Sn4CdPdY2 (space group P4/mmm)
functional: TPSS
density of states within about 0.2 eV of the Fermi level: 0.445 states/eV per atom